- Mo2AlGe3 (P1, No. 1): r2SCAN meta-GGA density 8.09 g/cm³, energy above competing phases 16 meV/atom, cohesive energy 4.60 eV/atom, states at Fermi level 0.31 per eV per atom
- Bi2O3 (bismuth oxide) (Pnma, No. 62): HSE06 hybrid DFT calculated band gap 2.91 eV; vs measured: Bi2O3 (α, monoclinic, P21/c): band gap = 2.85 eV
- Ca2SnSiTe6 (P-1, No. 2): r2SCAN meta-GGA volume 35.9 Å³ per atom
- Rb2KI2 (P4/nmm, No. 129): rev-vdW-DF2 magnetic moment 0.00 μB per atom